formula & symmetry & system & functional & remark & result \\
\hline
CaCu2O3 & Cmmm & - & GGA-PBEsol & - & average DOS within approximately ±0.2 eV of the Fermi level 0.326 states/eV per atom; Hill shear modulus 48.78 GPa; modulus of elasticity (Hill average) 128.5 GPa; Poisson's ratio from the Hill-averaged bulk and shear moduli 0.317; longitudinal acoustic velocity (polycrystalline average) 5.985 km s⁻¹; aggregate shear-wave velocity V$_S$ 3.097 km s⁻¹ \\
Sr2Au3Ag4 & Fmmm & on the lattice of Sr2Pd3Ag4 & HSE & - & average DOS within approximately ±0.2 eV of the Fermi level 0.277 states/eV per atom \\
U2N2Te & P-3m1 & - & GGA-PBEsol & - & average DOS within approximately ±0.2 eV of the Fermi level 1.884 states/eV per atom; near-E$_F$ spin polarization 79.34 %; Hill shear modulus 68.68 GPa; modulus of elasticity (Hill average) 174.2 GPa; elastic stiffness c11 224.1 GPa; elastic stiffness c12 107.0 GPa \\
hexagonal Nb$_2$AuC & P6$_3$/mmc, hexagonal & +3% biaxial strain parallel to (11-20) & GGA-PBEsol & - & average DOS within approximately ±0.2 eV of the Fermi level 0.516 states/eV per atom; energy difference ΔE with respect to the unstrained lattice 26.77 meV/atom; ⟨σ$_∥$⟩ (tension positive) 9.736 GPa \\
monoclinic PdPt$_2$SbTe & P2$_1$/m, monoclinic & fixed PdPt$_2$AsTe cell & GGA-PBEsol & doubtful: the cells may differ in a second way, such as a distortion that only some of them made, so their differences needn't come from the stated change & average DOS within approximately ±0.2 eV of the Fermi level 0.361 states/eV per atom \\
hexagonal LaPtGe & P6$_3$/mmc, hexagonal & fixed LaCuGe cell & r²SCAN & - & average DOS within approximately ±0.2 eV of the Fermi level 0.915 states/eV per atom \\
tetragonal Ba$_2$Ag$_4$In$_3$Ga & P-4m2, tetragonal & uniaxially strained by -0.5% along [110] & r²SCAN & - & average DOS within approximately ±0.2 eV of the Fermi level 0.642 states/eV per atom; energy difference ΔE with respect to the unstrained lattice 0.051 meV/atom; uniaxial stress (+ tensile, − compressive) -0.112 GPa \\
orthorhombic PdNi$_3$B$_2$ & Fmm2, orthorhombic & uniaxially strained by +2% along [100] & SCAN & - & average DOS within approximately ±0.2 eV of the Fermi level 0.525 states/eV per atom \\
MgLa2 & I4/mmm & - & LDA (VWN) & - & average DOS within approximately ±0.2 eV of the Fermi level 1.278 states/eV per atom; average Fermi velocity 3.239 10⁵ m/s \\
orthorhombic BaPtAl$_2$ & Cmcm, orthorhombic & - & HSE & - & average DOS within approximately ±0.2 eV of the Fermi level 0.473 states/eV per atom \\
tetragonal CrNi$_4$Au$_3$ & I4/mmm, tetragonal & fixed CrPt$_4$Au$_3$ cell & GGA-PBEsol & - & average DOS within approximately ±0.2 eV of the Fermi level 1.369 states/eV per atom; near-E$_F$ spin polarization 42.53 %; largest on-site spin moment 3.028 μB; MAE per atom (> 0 for easy axis) -0.054 meV/atom; magnetocrystalline anisotropy energy density (positive for an easy axis) -0.556 MJ/m³; μ$_{orb}$ of the most magnetic element 0.007 μB \\
Ti5Ta & Amm2 & - & GGA-PBEsol & - & average DOS within approximately ±0.2 eV of the Fermi level 1.411 states/eV per atom \\